Relaxed structures from a DFT study of SiH2I adsorbed on Si-terminated NbSi2(10-12) precovered with 16.3 F per nm²

They can include metastable forms and reference structures, such as a clean host or a free molecule. Learned potentials proposed many of the starting structures, and made any amorphous part.

A slab (F25H2INb27Si61), relaxed in rev-vdW-DF2 with the first 45 atoms held:
116
Lattice="14.3393 0 0 -4.658 10.7008 0 0 0 25" pbc="T T F"
Si 10.837 1.617 6
Si 6.56 2.243 6.037
Si -0.275 5.184 6
Si 9.787 5.81 6.037
Si 2.952 8.751 6
Si -1.325 9.377 6.037
Si 13.782 0.504 6.487
Si 2.67 4.071 6.487
Si 5.897 7.638 6.487
Nb 8.364 0.541 6.881
Si 4.105 1.081 6.863
Nb 11.592 4.108 6.881
Si 7.332 4.648 6.863
Nb 0.479 7.674 6.881
Si 10.559 8.215 6.863
Nb 0.284 2.986 7.313
Nb 3.511 6.553 7.313
Nb 6.738 10.12 7.313
Nb 1.702 0.082 7.744
Nb 4.929 3.648 7.744
Nb 8.156 7.215 7.744
Si 9.119 3.031 7.763
Si -1.993 6.598 7.763
Si 1.234 10.165 7.763
Si 12.238 1.901 8.138
Si 1.126 5.468 8.138
Si 4.353 9.035 8.138
Si 6.803 2.023 8.588
Si 2.526 2.649 8.626
Si 10.03 5.59 8.588
Si 5.753 6.216 8.626
Si -1.082 9.157 8.588
Si 8.981 9.783 8.626
Si 9.748 0.911 9.076
Si -1.364 4.478 9.076
Si 1.863 8.045 9.076
Nb 4.331 0.947 9.47
Si 0.071 1.487 9.451
Nb 7.558 4.514 9.47
Si 3.298 5.054 9.451
Nb 10.785 8.081 9.47
Si 6.525 8.621 9.451
Nb 10.589 3.393 9.901
Nb -0.523 6.96 9.901
Nb 2.704 10.526 9.901
Nb 12.022 0.495 10.315
Nb 4.103 7.59 10.25
Si 5.071 3.413 10.392
Nb 0.885 4.062 10.36
Si 8.303 6.977 10.383
Si -2.771 10.578 10.383
Si 8.217 2.292 10.702
Si 11.432 5.884 10.725
Si 0.301 9.465 10.728
Si 2.753 2.424 11.216
Si 1.735 6.651 11.203
Si 9.227 9.57 11.193
Si 4.976 10.216 11.208
Si 12.834 3.072 11.283
Si 5.992 5.99 11.275
Si 8.964 4.869 11.587
Si -2.157 8.446 11.649
Si 5.717 1.325 11.658
Nb 0.296 1.311 11.945
Nb 3.54 4.936 11.988
Si -0.779 5.458 12.033
Si 2.439 8.994 12.005
Si 10.375 1.954 12.137
Nb 6.744 8.547 12.106
Nb 6.7 3.758 12.437
Nb 3.433 0.194 12.517
Nb 9.949 7.36 12.49
Nb 7.989 0.819 12.797
Si 4.386 7.896 12.773
Nb 0.071 7.963 12.797
Si 12.103 0.42 12.908
Nb 11.132 4.561 12.877
Si 1.256 5.213 13.213
Si -3.87 9.864 13.418
F 3.812 6.591 13.648
Si 8.926 3.113 13.716
F 7.629 7.209 13.871
F 3.318 1.862 14.142
F 0.245 2.305 14.108
Si 3.979 3.418 14.064
F 9.752 5.849 14.073
F -2.434 10.164 14.335
F 5.572 2.934 14.352
Si 7.123 5.58 14.352
F 9.312 0.018 14.451
Si 13.054 1.788 14.506
Si 5.77 9.452 14.485
Si 0.553 10.328 14.502
F 6.704 0.404 14.608
F 12.279 3.228 14.604
F -2.264 5.69 14.619
Si -2.799 7.291 14.555
F -1.218 7.882 14.605
F 9.491 9.777 14.739
F 1.135 8.768 14.752
F 5.71 5.945 15.023
F 4.808 8.452 15.329
F 3.633 3.888 15.553
Si 1.082 5.322 15.614
F 7.957 5.418 15.719
F 6.78 9.864 15.658
F -0.022 10.687 15.945
F 13.194 1.359 16.015
H 10.263 1.55 16.11
Si 9.41 2.769 16.063
F 2.321 6.158 16.149
F -3.24 7.572 16.057
F -0.194 6.076 16.195
F 1.02 3.876 16.275
H 8.057 2.483 16.626
I 10.562 4.379 17.495

A slab (F25H2INb27Si61), relaxed in rev-vdW-DF2 with the first 45 atoms held:
116
Lattice="14.3393 0 0 -4.658 10.7008 0 0 0 25" pbc="T T F"
Si 10.837 1.617 6
Si 6.56 2.243 6.037
Si -0.275 5.184 6
Si 9.787 5.81 6.037
Si 2.952 8.751 6
Si -1.325 9.377 6.037
Si 13.782 0.504 6.487
Si 2.67 4.071 6.487
Si 5.897 7.638 6.487
Nb 8.364 0.541 6.881
Si 4.105 1.081 6.863
Nb 11.592 4.108 6.881
Si 7.332 4.648 6.863
Nb 0.479 7.674 6.881
Si 10.559 8.215 6.863
Nb 0.284 2.986 7.313
Nb 3.511 6.553 7.313
Nb 6.738 10.12 7.313
Nb 1.702 0.082 7.744
Nb 4.929 3.648 7.744
Nb 8.156 7.215 7.744
Si 9.119 3.031 7.763
Si -1.993 6.598 7.763
Si 1.234 10.165 7.763
Si 12.238 1.901 8.138
Si 1.126 5.468 8.138
Si 4.353 9.035 8.138
Si 6.803 2.023 8.588
Si 2.526 2.649 8.626
Si 10.03 5.59 8.588
Si 5.753 6.216 8.626
Si -1.082 9.157 8.588
Si 8.981 9.783 8.626
Si 9.748 0.911 9.076
Si -1.364 4.478 9.076
Si 1.863 8.045 9.076
Nb 4.331 0.947 9.47
Si 0.071 1.487 9.451
Nb 7.558 4.514 9.47
Si 3.298 5.054 9.451
Nb 10.785 8.081 9.47
Si 6.525 8.621 9.451
Nb 10.589 3.393 9.901
Nb -0.523 6.96 9.901
Nb 2.704 10.526 9.901
Nb 11.985 0.508 10.328
Si 5.111 3.395 10.341
Nb 0.887 4.059 10.339
Si 8.319 7 10.343
Nb 4.096 7.624 10.358
Si -2.753 10.561 10.385
Si 11.395 5.874 10.734
Si 8.193 2.31 10.778
Si 0.305 9.434 10.779
Si 1.673 6.491 11.029
Si 9.26 9.618 11.129
Si 2.81 2.428 11.243
Si 6.013 6.074 11.215
Si 4.94 10.191 11.213
Si 12.818 3.079 11.261
Si 5.741 1.34 11.704
Si 8.949 4.933 11.65
Si -2.143 8.46 11.656
Nb 3.605 4.914 11.938
Nb 0.382 1.348 11.969
Nb 6.807 8.536 11.978
Si 10.324 1.92 12.122
Si -0.859 5.518 12.103
Si 2.394 9.273 12.126
Nb 6.663 3.848 12.433
Nb 9.852 7.421 12.401
Nb 3.484 0.231 12.563
Si 12.494 0.66 12.919
Nb 11.13 4.462 12.899
Nb 0.084 7.916 12.886
Nb 7.983 0.833 12.952
Si 1.139 4.416 12.997
Si 2.745 7.139 12.983
F 4.534 3.792 13.614
F 7.745 7.285 13.572
F 0.541 2.959 13.662
F 5.401 8.444 13.693
F 7.413 9.885 13.661
F 9.78 9.02 14.064
Si -3.92 10.619 14.094
Si 3.91 2.217 14.234
Si 11.806 2.412 14.212
Si 7.003 5.787 14.209
Si 4.476 9.66 14.44
F -2.366 10.045 14.449
Si -2.946 6.876 14.54
Si 8.052 3.267 14.601
F 9.539 4.053 14.647
F -1.399 7.545 14.561
F 6.56 0.303 14.745
Si 1.692 5.882 14.74
Si 0.359 10.368 14.655
F 5.595 6.232 14.825
F 8.709 1.745 14.885
F 0.807 8.763 14.866
F 11.852 5.338 14.972
F 2.659 2.761 15.088
F 5.08 2.293 15.349
F 3.526 8.686 15.316
F 7.98 5.942 15.482
F 5.523 10.179 15.538
F 2.959 5.479 15.633
F 11.293 2.138 15.714
F 0.578 6.167 15.862
F 10.847 7.431 15.933
F 7.465 3.456 16.074
F -0.199 10.566 16.14
Si -0.047 0.651 16.224
H -0.229 2.134 16.185
H 8.316 10.688 16.442
I 1.494 0.055 18.02

A slab (F25H2INb27Si61), relaxed in rev-vdW-DF2 with the first 45 atoms held:
116
Lattice="14.3393 0 0 -4.658 10.7008 0 0 0 25" pbc="T T F"
Si 10.837 1.617 6
Si 6.56 2.243 6.037
Si -0.275 5.184 6
Si 9.787 5.81 6.037
Si 2.952 8.751 6
Si -1.325 9.377 6.037
Si 13.782 0.504 6.487
Si 2.67 4.071 6.487
Si 5.897 7.638 6.487
Nb 8.364 0.541 6.881
Si 4.105 1.081 6.863
Nb 11.592 4.108 6.881
Si 7.332 4.648 6.863
Nb 0.479 7.674 6.881
Si 10.559 8.215 6.863
Nb 0.284 2.986 7.313
Nb 3.511 6.553 7.313
Nb 6.738 10.12 7.313
Nb 1.702 0.082 7.744
Nb 4.929 3.648 7.744
Nb 8.156 7.215 7.744
Si 9.119 3.031 7.763
Si -1.993 6.598 7.763
Si 1.234 10.165 7.763
Si 12.238 1.901 8.138
Si 1.126 5.468 8.138
Si 4.353 9.035 8.138
Si 6.803 2.023 8.588
Si 2.526 2.649 8.626
Si 10.03 5.59 8.588
Si 5.753 6.216 8.626
Si -1.082 9.157 8.588
Si 8.981 9.783 8.626
Si 9.748 0.911 9.076
Si -1.364 4.478 9.076
Si 1.863 8.045 9.076
Nb 4.331 0.947 9.47
Si 0.071 1.487 9.451
Nb 7.558 4.514 9.47
Si 3.298 5.054 9.451
Nb 10.785 8.081 9.47
Si 6.525 8.621 9.451
Nb 10.589 3.393 9.901
Nb -0.523 6.96 9.901
Nb 2.704 10.526 9.901
Nb 11.985 0.521 10.273
Si 5.118 3.393 10.34
Nb 0.892 4.066 10.315
Si 8.317 6.992 10.351
Nb 4.098 7.619 10.367
Si -2.776 10.567 10.409
Si 8.219 2.301 10.786
Si 11.392 5.866 10.757
Si 0.308 9.435 10.779
Si 1.676 6.5 11.031
Si 2.791 2.409 11.231
Si 12.836 3.058 11.195
Si 6.015 6.045 11.197
Si 9.215 9.624 11.178
Si 4.943 10.187 11.208
Si 5.758 1.328 11.702
Si 8.97 4.921 11.661
Si -2.151 8.457 11.665
Nb 3.61 4.918 11.93
Nb 0.301 1.359 12.018
Nb 6.823 8.584 11.988
Si 10.387 1.841 12.081
Si -0.843 5.491 12.102
Si 2.398 9.265 12.126
Nb 6.677 3.827 12.422
Nb 9.848 7.407 12.404
Nb 3.495 0.23 12.547
Si 12.318 0.284 12.838
Nb 8.01 0.815 12.945
Nb 11.155 4.357 12.892
Nb 0.077 7.912 12.883
Si 1.202 4.465 12.973
Si 2.746 7.136 13
F 0.773 2.917 13.542
F 4.547 3.8 13.602
F 7.774 7.3 13.585
F 5.52 8.494 13.732
Si 7.036 5.77 14.127
F 9.737 8.98 14.107
Si -3.988 10.562 14.109
Si 3.962 2.215 14.22
Si 12.235 2.437 14.341
Si -2.959 6.815 14.512
F -1.424 7.513 14.546
Si 4.508 9.645 14.461
F -2.418 10.09 14.451
F 9.619 3.944 14.569
Si 8.055 3.253 14.694
Si 0.349 10.349 14.65
F 6.565 0.239 14.752
F 8.714 1.68 14.847
Si 1.697 5.878 14.768
F 5.649 6.248 14.768
F 11.872 5.277 14.923
F 0.763 8.739 14.887
F 2.76 2.738 15.141
F 3.53 8.604 15.237
F 5.202 2.288 15.275
F -0.889 2.864 15.305
F 11.282 1.75 15.439
F 8.033 5.825 15.412
F 0.197 0.308 15.567
F 5.477 10.1 15.647
F 2.966 5.481 15.66
F 0.579 6.18 15.876
F 10.83 7.321 15.922
F -0.23 10.594 16.123
Si 7.632 3.285 17.058
H 7.405 1.86 17.433
H 8.901 3.792 17.656
I 5.754 4.613 17.881

A slab (F25H2INb27Si61), relaxed in rev-vdW-DF2 with the first 45 atoms held:
116
Lattice="14.3393 0 0 -4.658 10.7008 0 0 0 25" pbc="T T F"
Si 10.837 1.617 6
Si 6.56 2.243 6.037
Si -0.275 5.184 6
Si 9.787 5.81 6.037
Si 2.952 8.751 6
Si -1.325 9.377 6.037
Si 13.782 0.504 6.487
Si 2.67 4.071 6.487
Si 5.897 7.638 6.487
Nb 8.364 0.541 6.881
Si 4.105 1.081 6.863
Nb 11.592 4.108 6.881
Si 7.332 4.648 6.863
Nb 0.479 7.674 6.881
Si 10.559 8.215 6.863
Nb 0.284 2.986 7.313
Nb 3.511 6.553 7.313
Nb 6.738 10.12 7.313
Nb 1.702 0.082 7.744
Nb 4.929 3.648 7.744
Nb 8.156 7.215 7.744
Si 9.119 3.031 7.763
Si -1.993 6.598 7.763
Si 1.234 10.165 7.763
Si 12.238 1.901 8.138
Si 1.126 5.468 8.138
Si 4.353 9.035 8.138
Si 6.803 2.023 8.588
Si 2.526 2.649 8.626
Si 10.03 5.59 8.588
Si 5.753 6.216 8.626
Si -1.082 9.157 8.588
Si 8.981 9.783 8.626
Si 9.748 0.911 9.076
Si -1.364 4.478 9.076
Si 1.863 8.045 9.076
Nb 4.331 0.947 9.47
Si 0.071 1.487 9.451
Nb 7.558 4.514 9.47
Si 3.298 5.054 9.451
Nb 10.785 8.081 9.47
Si 6.525 8.621 9.451
Nb 10.589 3.393 9.901
Nb -0.523 6.96 9.901
Nb 2.704 10.526 9.901
Si 5.019 3.398 10.298
Nb 0.903 4.07 10.341
Si 8.317 6.997 10.349
Nb 4.113 7.642 10.325
Nb 11.992 0.503 10.39
Si -2.782 10.593 10.421
Si 8.139 2.297 10.703
Si 11.421 5.834 10.722
Si 0.37 9.457 10.697
Si 9.311 9.646 11.11
Si 12.869 3.139 11.175
Si 6.003 6.048 11.194
Si 1.723 6.666 11.238
Si 2.756 2.404 11.261
Si 4.95 10.184 11.323
Si 5.769 1.285 11.613
Si -2.114 8.46 11.616
Si 8.957 4.763 11.665
Nb 3.534 4.913 11.942
Nb 0.267 1.406 11.981
Si 10.177 1.884 11.995
Nb 6.872 8.472 11.972
Si -0.712 5.474 12.159
Si 2.499 9.134 12.151
Nb 6.556 3.77 12.311
Nb 3.578 0.175 12.488
Nb 9.702 7.466 12.635
Nb 7.92 0.929 12.936
Nb 11.149 4.386 12.903
Nb 0.083 8.131 12.872
Si 12.2 1.601 13.023
Si 4.529 7.957 12.984
Si 1.238 4.429 13.112
Si 7.3 6.022 13.44
F 4.577 3.735 13.545
F 0.661 2.891 13.64
F 4.064 6.37 13.558
Si -2.247 6.676 13.553
F 8.077 8.724 13.66
F 0.165 0.241 13.929
Si -3.835 9.421 14.176
Si 4.045 2.167 14.342
F -2.306 10.1 14.264
Si 7.961 3.691 14.439
H 9.9 7.324 14.435
F 6.49 0.631 14.53
F 1.62 7.08 14.474
Si 9.499 5.624 14.562
F 8.787 2.242 14.701
F 6.49 6.563 14.773
Si 0.673 10.021 14.842
F 4.222 10.477 14.778
F -0.328 8.537 14.945
F 2.701 2.66 15.083
Si 1.559 5.579 15.124
Si 4.82 8.971 15.052
F -2.122 6.956 15.158
Si 12.064 1.42 15.401
F 6.333 9.311 15.431
F 5.13 2.487 15.477
I 12.229 3.928 15.641
F 10.199 9.245 15.73
F 1.815 9.299 15.721
F 2.952 5.373 15.848
F 4.416 0.083 15.935
F 7.459 3.882 15.961
H 9.667 5.918 16.023
F 10.739 1.122 16.23
F 13.256 0.814 16.26
F 0.471 5.671 16.28
F 4.197 8.35 16.363

A slab (F25Nb27Si60), relaxed in rev-vdW-DF2 with the first 45 atoms held:
112
Lattice="14.3393 0 0 -4.658 10.7008 0 0 0 25" pbc="T T F"
Si 10.837 1.617 6
Si 6.56 2.243 6.037
Si -0.275 5.184 6
Si 9.787 5.81 6.037
Si 2.952 8.751 6
Si -1.325 9.377 6.037
Si 13.782 0.504 6.487
Si 2.67 4.071 6.487
Si 5.897 7.638 6.487
Nb 8.364 0.541 6.881
Si 4.105 1.081 6.863
Nb 11.592 4.108 6.881
Si 7.332 4.648 6.863
Nb 0.479 7.674 6.881
Si 10.559 8.215 6.863
Nb 0.284 2.986 7.313
Nb 3.511 6.553 7.313
Nb 6.738 10.12 7.313
Nb 1.702 0.082 7.744
Nb 4.929 3.648 7.744
Nb 8.156 7.215 7.744
Si 9.119 3.031 7.763
Si -1.993 6.598 7.763
Si 1.234 10.165 7.763
Si 12.238 1.901 8.138
Si 1.126 5.468 8.138
Si 4.353 9.035 8.138
Si 6.803 2.023 8.588
Si 2.526 2.649 8.626
Si 10.03 5.59 8.588
Si 5.753 6.216 8.626
Si -1.082 9.157 8.588
Si 8.981 9.783 8.626
Si 9.748 0.911 9.076
Si -1.364 4.478 9.076
Si 1.863 8.045 9.076
Nb 4.331 0.947 9.47
Si 0.071 1.487 9.451
Nb 7.558 4.514 9.47
Si 3.298 5.054 9.451
Nb 10.785 8.081 9.47
Si 6.525 8.621 9.451
Nb 10.589 3.393 9.901
Nb -0.523 6.96 9.901
Nb 2.704 10.526 9.901
Nb 11.993 0.505 10.334
Si 5.108 3.398 10.341
Nb 0.885 4.061 10.339
Si -2.753 10.577 10.344
Si 8.313 6.99 10.35
Nb 4.096 7.623 10.358
Si 8.202 2.305 10.779
Si 11.396 5.885 10.751
Si 0.309 9.428 10.784
Si 1.672 6.491 11.031
Si 9.25 9.581 11.109
Si 6.013 6.068 11.213
Si 4.938 10.191 11.213
Si 2.81 2.437 11.258
Si 12.808 3.085 11.269
Si 8.968 4.9 11.639
Si 5.758 1.343 11.677
Si -2.171 8.487 11.708
Nb 0.374 1.353 11.939
Nb 3.609 4.918 11.942
Nb 6.794 8.523 11.983
Si 10.337 1.909 12.131
Si -0.85 5.513 12.114
Si 2.396 9.261 12.128
Nb 6.663 3.84 12.434
Nb 9.813 7.435 12.446
Nb 3.5 0.231 12.559
Si 12.508 0.644 12.926
Nb 11.139 4.45 12.905
Nb 0.073 7.918 12.895
Nb 7.979 0.824 12.955
Si 1.152 4.351 12.987
Si 2.73 7.126 12.993
Si -3.689 10.011 13.272
F 4.552 3.796 13.617
F 7.714 7.25 13.577
F 0.575 2.889 13.665
F 5.391 8.431 13.694
F 7.403 9.879 13.661
Si 3.916 2.229 14.236
Si 11.87 2.409 14.204
Si 6.978 5.761 14.23
F 9.666 8.976 14.198
Si 4.466 9.649 14.443
F -2.525 10.131 14.483
Si 8.064 3.25 14.602
Si -2.976 6.86 14.577
F -1.449 7.578 14.559
F 9.55 4.036 14.656
Si 1.609 5.863 14.722
Si 0.339 10.353 14.666
F 6.541 0.287 14.759
F 5.571 6.209 14.843
F 8.733 1.731 14.884
F 0.791 8.753 14.889
F 11.871 5.327 14.96
F 2.676 2.783 15.087
F 5.088 2.286 15.349
F 3.519 8.677 15.321
F 7.96 5.919 15.498
F 5.517 10.178 15.53
F 2.872 5.517 15.645
F 11.485 2.126 15.739
F 0.458 6.099 15.817
F 10.841 7.363 15.995
F 7.471 3.429 16.074
F -0.264 10.563 16.131
